{"formula": "BaSrMnTeO6", "sg": "F-43m", "xc": "HSE12s", "remark": "not the ground state", "net magnetic moment μ [μB per atom]": 0.50}
{"formula": "tetragonal CaTi2Ir3", "sg": "P4/mmm", "xc": "PBEsol+DMFT", "largest long-lived d-shell local moment in the paramagnetic state [μB]": 0.059, "max. d-shell μ_inst [μB]": 1.543, "mass enhancement factor": 1.054}
{"formula": "monoclinic ordered Cd0.25Hg0.75O", "sg": "Pm", "case": "-2% biaxial strain parallel to (010)", "xc": "DFT (LDA)", "strain energy per atom [meV per atom]": 6.728, "half-trace of the in-plane stress tensor (compression negative) [GPa]": -3.879}
{"formula": "tetragonal ordered CuIn0.5Ga0.5", "sg": "P4/mmm", "xc": "DFT (r2SCAN)", "computed VBM–CBM gap [eV]": 0.00}